We ran PET-OMAD-S (machine-learned potential) on W2Ti2Si3Ge in Pm and found that its bulk modulus K is 168 GPa.